Calculated properties

formula & case & functional & a_iso(¹⁷O) [MHz] & anisotropic part b of the ¹⁷O hyperfine interaction (A∥ = a_iso + 2b) [MHz] & eQV_zz/h at the ¹⁷O nucleus [MHz] & Voronoi atomic spin population ρ [electrons] \\
\hline
α-Al2O3 & V_O–Ca_Al, charge +2, spin 1/2, about C1 symmetry, nucleus: O with 3 Al at 1.84 to 1.91 Å and 1 Ca at 2.33 Å, 2.67 Å from the atom with the most spin & DD-PBE0 on HSE06 geometries & -3.99 & -3.91 & 2.85 & 0.019 \\